Calculated properties

We ran DFT (r2SCAN) on Zn3Ta14S24 (P1, #1) and found that its states at the Fermi level is 0.046 per eV per atom.